Compound & Symmetry & Case & Functional & Remark & Result \\
\hline
α-Al$_{2}$O$_{3}$ & R$\bar{3}$c & vacancy-carbon pair (V$_{Al}$–C$_{Al}$), charge +2, spin 2, about C1 symmetry, nucleus: O with 4 Al at 1.87 to 1.99 Å, 9.97 Å from the atom with the most spin & DFT-HSE06 & the ground state is unsure & ¹⁷O principal hyperfine coupling constant (smallest in magnitude) -0.80 MHz; oxygen-17 hyperfine interaction tensor eigenvalue with the middle absolute value -0.82 MHz; principal component of A(¹⁷O) with the largest absolute value -18.4 MHz; core-polarisation term of the isotropic ¹⁷O HFCC 4.79 MHz \\
BP (F-43m) at 6.25% Te occupancy of the P site (2.7×10²¹ Te atoms per cm³) & - & periodically doped with neutral impurities, r2SCAN cell parameters from before doping, excluding SOC & HSE06 on r2SCAN geometries & not checked against measurements & E$_{F}$ − E$_{C}$ (undoped host with the same number of electrons in jellium) 0.486 eV \\
TaB2 & P6/mmm & La on Ta's site & PBEsol on r2SCAN geometries & not checked against measurements & heat of solution of lanthanum (references: bulk La and bulk Ta) 3.42 eV \\
exchange reaction RuH$_{2}$Cl$_{2}$(g) + SiH$_{4}$(g) → RuH$_{3}$Cl(g) + SiH$_{3}$Cl(g) & - & - & ωB97X-D3(BJ) & - & Si-Cl bond length in the second product (bond formed by the reaction) 2.05 angstrom; Mayer bond index for the Si-Cl bond formed in the second product 1.13; Hirshfeld atomic charge of Si in the second reaction product 0.34 e \\
O interstitial near where Al$_{2}$O$_{3}$ meets the (0001) face of GaN & - & 3.2 Å into the GaN from interface 1, the Ga face, (0001), of GaN against Al2O3, bonded to 4 Ga at charge +2, bonded to 2 Ga + 1 N at charge 0 & DFT-HSE06 & one site in one model; shallow levels aren't counted; includes a wider rearrangement of the stack; the defect moves or rebonds away from this site & equilibrium charge state with E$_{F}$ = E$_{VBM}$ of GaN 2 e; stable charge state for the Fermi level at the GaN conduction band minimum 0.00 e \\
manganese diffusion along the Σ5 (310)[001] symmetric tilt grain boundary in fcc copper & - & - & DFT-PBEsol & the same calculation in r2SCAN missed its lab check & migration energy of the Mn–vacancy pair on Cu sites along [001] 1.10 eV; migration energy of the Mn–vacancy pair on Cu sites along [1$\bar{3}$0] 1.13 eV; energy barrier for Mn interstitial or interstitialcy migration along [001] 1.07 eV; energy barrier for Mn interstitial or interstitialcy migration along [1$\bar{3}$0] 1.18 eV \\
HfZrO$_{4}$ & Pc & yttrium-nitrogen pair (Y$_{Hf}$–N$_{O}$), polar orthorhombic phase, Hf and Zr in alternate (001) planes, charge +3, spin 1/2, on the O site with 2 Hf and 1 Zr at a mean 2.11 Å, about C1 symmetry, nucleus: O with 2 Zr at 2.02 to 2.20 Å and 1 Hf at 2.13 Å, 3.25 Å from the atom with the most spin & DFT-HSE06 & - & isotropic ¹⁷O hyperfine constant A$_{iso}$ -2.86 MHz; uniaxial hyperfine constant b of the oxygen-17 nucleus (A∥ = a + 2b) -1.57 MHz; ¹⁷O NQCC 1.58 MHz; η 0.37; N↑ − N↓ in the atom's Voronoi cell 0.007 electrons; p-orbital spin population in the atom's PAW sphere 0.007 electrons \\
a-InGaZnO (In:Ga:Zn = 2:3:1) & - & In atom (bonded to 5 O; to 6 O without the defect; 2.80 Å from the defect) at an O vacancy with one H 3.9 Å away (charge -1; as H on metal; the missing O was bonded to 1 In, 2 Ga and 1 Zn; the metals nearest to the vacant site are Zn at 1.5 Å, Ga at 1.8 Å, Ga at 2.1 Å, Zn at 2.6 Å and In at 3.6 Å) & DFT-r2SCAN & such values missed their lab check, which had only other elements; a learned potential made the glass; metals trap two of the electrons, and in HSE06 such forms are almost never as stable as charge +1 & ¹¹⁵In C_Q 166 MHz; quadrupole asymmetry parameter η 0.22 \\
zinc-blende GaSb & F-43m & Na migration by the interstitial mechanism, path: the lowest for long-range travel, charge +1 & DFT-HSE06 & not checked against measurements & ΔP$_{min}$, lowest principal value of the transition-state elastic dipole tensor less the orientational average of the ground-state one (P > 0 for expansion) -2.1 eV; second-largest eigenvalue of the migration dipole tensor P$_{sad}$ − ⟨P$_{gs}$⟩, ground state averaged over its orientations, positive sign for dilation 4.2 eV; largest principal value of the saddle-point elastic dipole tensor relative to the orientationally averaged ground-state dipole tensor (positive for lattice expansion) 4.2 eV \\
W(001)/orthorhombic Hf$_{0.5}$Zr$_{0.5}$O$_{2}$/W(001) stack with 6.0 extra O atoms per nm² & - & Zr atom (bonded to 7 O at 2.06 to 2.28 Å; bonded to the added O; 2.7 Å into the orthorhombic Hf0.5Zr0.5O2 from the electrode's outer plane that the polarization points towards) at interstitial O (1.9 Å into the orthorhombic Hf0.5Zr0.5O2 from the electrode's outer plane that the polarization points towards) in a stack & PBEsol ΔSCF on r2SCAN geometries & atoms' shifts narrowly missed their lab check; one small model of the interface; the stack has a lower, rebuilt form; includes a wider rearrangement of the stack; a final state screened by an electron from the metal, up to 1 eV under the poorly screened one; the oxide's binding energies are probably too high & E$_{B}$^F(Zr 3d, solid) − E$_{B}$^V(Zr 3d, ZrF$_{4}$ gas) -9.33 eV \\
Os & P6$_{3}$/mmc & free-standing (11$\bar{2}$0) nanofilm (thickness 3.01 nm), 22-layer slab & RPBE on rescaled r2SCAN geometries & functionals differ widely on its moments & density of states at the Fermi level 0.840 states/(eV atom) \\
SiO$_{2}$ & P4$_{1}$2$_{1}$2 & low-cristobalite structure, sheared along [100] on the (010) plane, other five stress components relaxed & DFT-r2SCAN & on a k-mesh that may miss the band edges & calculated E$_{g}$ at 38.5% strain in shear 5.36 eV; calculated E$_{g}$ at 42% strain in shear 5.14 eV; calculated E$_{g}$ at 45.5% strain in shear 4.90 eV; calculated E$_{g}$ at 49% strain in shear 4.63 eV; calculated E$_{g}$ at 52.5% strain in shear 4.35 eV \\
gaseous GaH2(NHMe) & - & name: dihydrido(methylamido)gallium & binary-encounter-Bethe (BEB) theory on Hartree-Fock orbitals with an ωB97M-V threshold & this method missed its lab check & maximum total electron ionization cross section σ$_{max}$ 9.00 Å² \\
first transition state of the HF$_{2}$⁻ (with NH$_{4}$⁺) cleavage of the Ga-N bond in Ga(OH)$_{2}$(H$_{2}$O)-NHGa(OH)$_{2}$(H$_{2}$O), a cluster model of GaN, in water & - & 3 further explicit waters, etchant at 1 mol/L, its parts already together, a path on which the metal first binds the new group; at this point: Ga-F forms & ωB97M-V/SMD//B3LYP-D4 & - & Wiberg index of the developing Ga···F bond 0.15 \\
gas-phase reaction of cobalt acetylacetonate, Co(acac)2, with atomic chlorine to form Co(CH$_{3}$C(O)CHC(CH$_{2}$)O)(acac) and HCl & - & acac: acetylacetonate & r2SCAN-D4//ωB97X-D3(BJ) & the same calculation in ωB97M-V missed its lab check on activation energies & activation enthalpy at 298 K (from separated reactants, quintet path) -57.7 kJ/mol \\
silicon nitride wet-etch step in which aqueous H$_{3}$O⁺ breaks the Si-N bond of the model cluster Si(OH)$_{3}$-NHSiH$_{3}$ by acid hydrolysis & - & 2 added explicit waters, c(etchant) = 1 mol/L, along the associative path & ωB97M-V/SMD//B3LYP-D4 & this method missed its lab check; the change with temperature is unreliable; ωB97M-V's Si-N barriers are far below those from measured etch rates & Gibbs energy of activation at 80 °C taken as the largest increase from the reactants or any preceding minimum 44.4 kJ mol⁻¹; base-10 logarithm of the per-bond Eyring rate in s⁻¹ at 80 °C and an etchant concentration of 1 mol L⁻¹ 6.3; Gibbs energy of activation at 160 °C taken as the largest increase from the reactants or any preceding minimum 59.1 kJ mol⁻¹; base-10 logarithm of the per-bond Eyring rate in s⁻¹ at 160 °C and an etchant concentration of 1 mol L⁻¹ 5.8 \\